monoclinic HfO2 in P21/c, In on Hf's site next to interstitial H, net spin 1 μB at charge +1 and 0 μB at charge 0 by DD-r²SCAN (remark: from an extrapolated curve; such values missed their lab check) => E_rel (q = +1, from the q = 0 geometry) 1.13 eV, S (q = +1, from the q = 0 geometry) 34
zinc-blende ZnS in #216, lead replacing zinc, μ_tot(q = +1) = 1 μB, μ_tot(q = 0) = 0 μB by DD-r²SCAN (remark: such values missed their lab check) => E_rel (q = +1, from the q = 0 geometry) 0.42 eV, S (q = +1, from the q = 0 geometry) 13, energy of the effective phonon mode at charge +1, 1D configuration coordinate for the +1/0 transition 31 meV, E_rel (q = 0, from the q = +1 geometry) 0.48 eV, S (q = 0, from the q = +1 geometry) 15, energy of the effective phonon mode at charge 0, 1D configuration coordinate for the +1/0 transition 31 meV